Simulation summary

| crystal | space group | functional | result |
|---|---|---|---|
| Co3Ga2Sn | P-6m2 | r2SCAN | volume 15.4 Å³/atom |
| tetragonal Mn2CeSi2 | I4/mmm, tetragonal | PBE | largest atomic moment 1.82 μB; magnetisation 0.00 T; size of the spin polarisation at Fermi level 0.0 %; lead of parallel spins over the best other order -14 meV per magnetic atom |
| Ni20Be3B6 | Fm-3m | r2SCAN | formation energy -0.26 eV/atom |
| monoclinic Si2O7B2 | Cm, monoclinic | r2SCAN | volume 16.8 Å³/atom |